Co(CH3CH(CH3)NC(CH2)NCH(CH3)CH3)(iPr-amd) adsorbed on Co/Si-terminated CoSi2(110), iPr-amd: N,N'-diisopropylacetamidinate by rev-vdW-DF2 -> shortest interfacial Co–Si bond, adsorbate Co to surface Si 2.25 angstrom, d_min(Co_ads-Co_surf) 2.45 angstrom, shortest interfacial C–Si bond, adsorbate C to surface Si 1.96 angstrom, shortest interfacial N–Co bond, adsorbate N to surface Co 1.99 angstrom, maximum C-C bond length within the adsorbate 1.54 angstrom, r_max(C–N), adsorbate-internal bonds 1.51 angstrom